Computed values

Hg2SiF5 (Cm) / r²SCAN+rVV10 / ΔH$_f$: -2.47 eV atom⁻¹
Ba2HoNbO6 (Fm-3m) / r²SCAN / ΔH$_f$: -3.42 eV atom⁻¹